## wurtzite GaN, nearest-neighbor F_N–As_N pair, charge +2, Cs symmetry, atom: the defect's F, with 4 Ga as neighbours
PBEsol at r2SCAN's lattice results
ωE (stiffest axis, all other atoms clamped, 72-site cell, 1 k-point): 260 cm^-1

## hydroxylated β-Ga2O3(010), with 5.8 terminal OH and 5.8 bridging OH per nm², C atom (in C4H10GaO3; bonded to 2 H, C and Ga; C-C 1.51 Å, C-Ga 1.98 Å) of the adsorbed product of the step O-GaEt2* + O3 → O-GaEt(CH2CH2-OOOH)* (earlier: GaEt3 binds at O-H and loses Et as C2H6), coverage 0.73 per nm²
r2SCAN+rVV10 results
remark: the product may have lower forms
C–H bond length: 1.09 Å
height above the topmost non-hydrogen atom of the adsorbate-free surface: 1.6 Å

## Sn at the Σ11 (332)[1-10] symmetric tilt grain boundary in bcc Mo, substituting for Mo, 1.07 solute atoms per nm²
r2SCAN + Landauer transport results
remark: this method missed its lab check on pure metals' clean boundaries; may not be converged
impurity-induced excess boundary resistance (resistance × area): 0.001 fΩ m²
RA: 0.915 fΩ m²
mean electron reflection probability: 52.4 %
Landauer–Büttiker conductance per unit area: 0.5728 ×10¹⁵ S/m²

## SiH₂OC(CF₃)(CHC(CF₃)(O)) adsorbed on the Rh(100) surface
rev-vdW-DF2 results
remark: this method missed its lab check; some starts fell apart, so it may be short-lived
formation energy w.r.t. H₂O(g), CH₄(g), SiH₄(g), HF(g) and H₂(g): 6.20 eV

## hydroxylated hexagonal La2O3(0001), with 10.0 OH per nm², band of the O-H stretch of hydrogen-bonded OH bonded to two La and Mo (one mode per cell) at the reacting site after the step O-H* + MoO2Cl2 → O-MoO2Cl* + HCl, 1.2 nm² cell
r2SCAN+rVV10 results
remark: one of several forms of this termination; the product may have lower forms
mean internuclear distance r of the bonds taking part in the stretch: 0.973 Å
Cartesian interatomic force constant along the bond: 43.9 eV/Å²
H···O hydrogen-bond length: 2.10 Å

## Sn_Al at the Σ5 (310)[001] STGB of CsCl-type IrAl, one solute atom per 0.85 nm²
RPBE results
remark: not checked against measurements
change in ideal work of separation per segregant atom, Rice-Wang thermodynamic model, segregant at its most favourable site on either fracture surface (negative if embrittling): -1.27 eV

## SiO₂(101) (α-cristobalite) with 4.9 F nm⁻², ligand transfer F* + B(OCH3)3 → OCH3* + BF(OCH3)2, which hands OCH3 to a top Si atom (originally bonded to 3 O and 1 F), 1.63 nm² cell
ωB97M-V//r2SCAN+rVV10 results
remark: r2SCAN+rVV10 missed its lab check on barriers
forward activation barrier starting from the adsorbed reactant: 0.75 eV
transition-state energy relative to the separated reactants: 0.33 eV
backward barrier from the adsorbed product state: 0.69 eV
overall activation energy with desorption included, taken as the largest climb from any state to a later one: 0.75 eV

## the second transition state in the aqueous cleavage of the Si-N bond of SiF3-N(SiH3)2 (a cluster model of silicon nitride) by acid hydrolysis with H3O⁺, 4 further explicit waters, etchant at 1 mol/L, associative path; at this point: 2 H transfers
B3LYP-D4/C-PCM results
interatomic distance r(Si-N) for the bond to the departing group: 1.800 Å
imaginary-mode frequency νi (magnitude): 985 cm^-1

## Cd-site-doped CdTe (F-43m) with 4.5×10²⁰ Li atoms per cm³ (3.12% of that sublattice), periodic array of neutral dopants, at the undoped r2SCAN+rVV10 lattice
r2SCAN results
remark: the same calculation in HSE06 missed its lab check
relative SOC shift of the hole optical mass in the pristine crystal under equivalent rigid-band hole doping: 8 %

## diamond cubic Si (Fd-3m), Pt on Si's site next to S on Si's site, charge -2, C1 symmetry, local vibrational mode: the highest of 2, an asymmetric Si-S-Si stretch
r2SCAN results
fraction of the mode's kinetic energy localized on the defect's S atom: 0.51
fraction of the mode's kinetic energy on a Si atom 2.11 Å from the defect's S atom: 0.26
fraction of the mode's kinetic energy on a Si atom 2.10 Å from the defect's S atom: 0.18
kinetic energy fraction of the mode localized on a Si atom near the defect: 0.03
angle of the mode eigenvector to a ⟨111⟩ axis at the defect's sulfur atom: 1 °

## RuAl (Pm-3m), vacancy-assisted calcium migration, on Ru's site, paired with a vacancy of Ru
RPBE on r2SCAN geometries results
remark: the same calculation in r2SCAN missed its lab check; an upper bound
activation energy of diffusion at a fixed vacancy concentration: 1.74 eV

## ZnS (F-43m), Cl substituting for S at the Zn core of a 30° Shockley partial, Burgers vector 1/6⟨112⟩, line along ⟨110⟩, glide plane (111), core structure: glide set, unreconstructed, one defect per 15.2 Å of line
HSE06 on r2SCAN geometries results
remark: the same calculation in r2SCAN missed its lab check in Si; includes the potential of a charged line, which depends on the cell
binding energy to the dislocation (positive = attractive) at a Fermi level 1.05 eV above the VBM: -0.29 eV
binding energy to the dislocation (positive = attractive) at a Fermi level 2.42 eV above the VBM: 0.59 eV

## amorphous In-Zn mixed oxide with a molar In-to-Zn ratio of 1:5, O atom (bonded to 1 In and 3 Zn; 3.00 Å from the defect) at interstitial H (charge -1; as H on metal; nearest metals Zn at 1.6 Å, Zn at 1.6 Å, Zn at 2.6 Å, Zn at 2.7 Å and Zn at 2.9 Å)
r2SCAN results
remark: not checked against measurements; a learned potential made the glass; the structure isn't a minimum in HSE06; usually not the lowest form at this charge; includes a lasting rearrangement of the glass; without the cell's charged background, about 0.2 eV higher per unit of positive charge; with the core hole its sign may differ
initial-state O 1s core-level binding energy shift relative to the O average in the defect-free film: 0.29 eV
initial-state oxygen 1s core-electron binding energy minus that of the same atom without the defect: -0.23 eV

## amorphous Si3N4 with 4.3 NH2 and 4.3 NH per nm², etch step (*N)2(*NH)SiF + HF(g) → (*N)(*NH)SiF2 + *NH (HF breaking the Si-N back bond (to *N)), at the Si that starts bonded to F at 1.61, N at 1.70, N at 1.78 and N at 1.82 Å, whose 1.78 Å bond breaks, 1.16 nm² cell
RPBE//r2SCAN+rVV10 results
remark: not checked against measurements; a proton is already shared or passed in the adsorbed state; one patch of a glass that a learned potential made; one site of one small amorphous model; the surface is metastable, as it has a lower form
E_ads of the reactant (negative if bound): -0.40 eV

## amorphous 2:1:3 indium-gallium-zinc oxide, O atom (bonded to 2 In and 1 Ga; 3.12 Å from the defect) at an O vacancy with one H 2.6 Å away (charge -1; as H on metal; the missing O was bonded to 3 In and 1 Zn; the metals nearest to the vacant site are In at 1.8 Å, Zn at 2.3 Å, In at 2.3 Å, In at 2.6 Å and Zn at 2.8 Å)
r2SCAN results
remark: not checked against measurements; a learned potential made the glass; it may ionize in a larger cell; metals trap two of the electrons, and in HSE06 such forms are almost never as stable as charge +1; without the cell's charged background, about 0.2 eV higher per unit of positive charge; with the core hole its sign may differ
initial-state O 1s core-level binding energy shift relative to the O average in the defect-free film: -0.20 eV
initial-state oxygen 1s core-electron binding energy minus that of the same atom without the defect: -0.25 eV

## cleavage of the Al–N bond by aqueous H₂PO₄⁻ in the Al(OH)₂(H₂O)-NHAl(OH)₂(H₂O) cluster model of AlN, 3 further explicit waters, etchant at 1 mol/L, a path on which the metal first binds the new group
ωB97M-V/SMD//B3LYP-D4 results
remark: this method missed its lab check; includes the metal's uptake of water; the metal may hold too few waters; forms with a further bridge, which can be much lower, were left out
electronic energy of TS1 (Al–O bond formation) relative to the isolated reactants: -85.3 kJ mol⁻¹
electronic energy change from the isolated reactants to the product complex: -166.2 kJ mol⁻¹

## GeF₃-SiH₃ + HO₂⁻ reaction in aqueous solution (Ge–Si bond oxidation, SiGe cluster model), 3 further explicit waters, etchant at 1 mol/L, multistep oxidation
r2SCAN-D4/SMD//B3LYP-D4 results
remark: this method missed its lab check; the change with temperature is unreliable; another path, with a much lower barrier, may be taken instead; a deeper minimum may come first, from which it would be higher; ωB97M-V's barriers for Ge and SiGe are far above those from measured etch rates
base-10 logarithm of the per-bond Eyring rate in s⁻¹ at 80 °C and an etchant concentration of 1 mol L⁻¹: 9.5

## bare (100)-oriented TiC surface, ordered monolayer of the phosphonic acid C12H27O3P (R-PO(OH)2 → RPO3H* + ½ H2, R = dodecyl), 4.29 molecules per nm², 2 per cell
rev-vdW-DF2 results
remark: this kind of calculation missed its lab check
SAM thickness (uncoated surface's top atom to molecules' top atom, H atoms excluded): 15.0 Å

## rutile SnO₂ (P4₂/mnm), nearest-neighbor N_O–N_O pair, charge 0, spin 1, about C2h symmetry, nucleus: Sn with 5 O at 2.03 to 2.08 Å and 1 N at 2.10 Å, 2.1 Å from the atom with the most spin, mean of 2 alike
HSE06 results
remark: the isotropic part lacks core polarization
smallest-magnitude principal value of the ¹¹⁹Sn hyperfine tensor: 149 MHz
intermediate-magnitude principal component of the tin-119 hyperfine interaction: 152 MHz
principal ¹¹⁹Sn hyperfine coupling constant of largest magnitude: 164 MHz

## InAl₃As₄ (P-43m), Mg_Al center, an ordered alloy
HSE06 results
dNN(Mg–As) at q = 0: 2.56 Å
displacement of Mg from the lattice site in charge state 0: 0.04 Å

## reaction IrCp(CO)2* → IrCp(CO)* + CO* on Ir(211) precovered with 5.5 H per nm², 1.82 nm² cell
rev-vdW-DF2 results
dTS(Ir-C), breaking bond: 2.41 Å
transition-state imaginary-mode wavenumber with immobile slab atoms, sign dropped: 188 cm^-1
net QTAIM charge on the adsorbate in the transition state: -0.25 e
zero-point energy contribution to the forward activation barrier: -0.03 eV

## exchange reaction TaI₅(g) + SiH(CH₃)₃(g) → TaHI₄(g) + SiI(CH₃)₃(g)
PBE0-D3(BJ)//ωB97X-D3(BJ) results
remark: not checked against measurements
H(products) − H(reactants) at 298 K: -3.5 kJ mol⁻¹

## amorphous 3:2:1 indium-gallium-zinc oxide, In atom (bonded to 6 O; 3.83 Å from the defect) at interstitial H (charge -1; as H on metal; nearest metals Ga at 1.5 Å, In at 2.3 Å, Ga at 3.4 Å, Ga at 3.7 Å and Zn at 3.8 Å)
r2SCAN results
remark: such values missed their lab check, which had only other elements; a learned potential made the glass; usually not the lowest form at this charge; includes a lasting rearrangement of the glass
C_Q (e²qQ/h) of ¹¹⁵In: 397 MHz
quadrupole asymmetry parameter η: 0.45

## zincblende CdTe, nearest-neighbor P_Te–Ag_Cd pair, charge +2, Cs symmetry, local vibrational mode: the 3rd highest of 4
HSE06 at r2SCAN's lattice results
remark: the structure may be metastable in r2SCAN
harmonic mode frequency ω (64-site supercell, Brillouin zone sampled at one point): 263 cm^-1

## Si at the grain boundary of a Σ3 (110) twist bicrystal of bcc W, substituting for W, 4.69 solute atoms per nm²
r2SCAN results
closest Si-W approach: 2.61 Å
smallest distance between two Si atoms: 2.74 Å
Bader partial charge on the Si solute: -0.41 e
expansion normal to the boundary relative to the clean boundary: -0.12 Å

## As on In's site near the interface of HfO2 on In-terminated InAs(001), 3.5 Å into the InAs from interface 2, the lower cation-terminated (001) face of InAs against HfO2, at a site bonded to 4 As
HSE06 results
remark: one site in one model
net spin polarization N↑ − N↓ in charge state 0: 0.00 μB
nearest-neighbor distance of the As atom, to As, charge state 0: 2.551 Å
IAO partial charge on As (charge state 0): 0.23 e

## BSG (Si₃₀B₈O₇₂, B:Si = 4:15), reaction Si-O + HCl → Si-Cl + H-O of one molecule with one Si-O bond, at one 1.61 Å bond picked as typical, with the attacked Si bonded to 4 O, and the leaving O to 2 Si at an angle of 144° to the bond
r2SCAN+rVV10 results
remark: the glass is a bond-switching model
zero-point contribution to the precursor-state energy (referenced to the gas-phase molecule and pristine glass): 0.05 eV
zero-point energy correction to the reaction energy (relative to the free gas and the empty glass): 0.14 eV

## bromine-doped γ-InSe, R3m, with Br substituting for 2% of the Se atoms (3.4×10²⁰ /cm³), bulk layered crystal, periodic array of neutral dopants, site beside 3 In (in its layer's upper half, along z), at the undoped r2SCAN+rVV10 lattice, site symmetry 3m, no spin-orbit coupling
r2SCAN on r2SCAN+rVV10 geometries results
remark: not checked against measurements; another form is close in energy, and other methods may prefer it
Fermi level position above the conduction band edge of the undoped host in the rigid-band approximation (RBA) at the same electron count: 0.726 eV
density of states at the Fermi energy for a rigid-band model of the pristine host with equal electron density: 3.5e+21 per eV per cm³

## clean rutile TiO₂(110), ordered monolayer of the sulfonic acid C4H10O3S (R-SO3H → RSO3* + H*, R = butyl, H* on a surface anion)
BEEF-vdW on rev-vdW-DF2 geometries results
remark: this kind of calculation missed its lab check; sensitive to the slab's thickness; at one density or more, not every molecule is bonded to the surface; at one density or more, protons moved, so the layer isn't quite the equation's product
coverage Γ of lowest E per molecule (tested at 2.61, 3.49 and 5.23): 2.61 molecules/nm²

## monoclinic HfO₂, nearest-neighbor Lu_Hf–La_Hf pair, charge -1, spin 1/2, about C1 symmetry, nucleus: Lu with 7 O at 2.13 to 2.47 Å, part of the defect, 2.14 Å from the atom with the most spin
HSE06 results
remark: this charge is never the stable one; the isotropic part lacks core polarization
¹⁷⁵Lu isotropic hyperfine coupling constant A_iso: -56.6 MHz
anisotropic ¹⁷⁵Lu hyperfine constant b (A∥ = a + 2b): 3.31 MHz

## gas-phase protolysis Cu(P(CH3)3)(acac) + N2H4 → Cu(P(CH3)3)(NH2NH) + Hacac, Hacac: acetylacetone (enol), acac: acetylacetonate
PW6B95-D3(BJ)//ωB97X-D3(BJ) results
remark: the same calculation in ωB97M-V missed its lab check on transition metals' reaction enthalpies
H(products) − H(reactants) at 298 K: 118.4 kJ mol⁻¹

## the reaction SiH2I2* → SiHI2* + H* on Si-terminated C54-TiSi2(111) precovered with 4.4 CH3CH(CH3)O per nm², 1.36 nm² cell
harmonic transition-state theory on RPBE//rev-vdW-DF2 results
remark: the surface itself rearranges; the layer rearranges into a lower form than its reference; an adsorbed state may be short-lived; the layer has a lower arrangement that the search missed; counts from the reactant's rearranged layer; the top may be too high, as its layer is in a higher form than the reactant's; the search may have missed a lower arrangement of the layer; the reactant is unbound in this method, so this means little
log10(kf/s⁻¹) at 200 °C: -25.0
log10(kf/s⁻¹) at 300 °C: -18.5
log10(kf/s⁻¹) at 400 °C: -14.0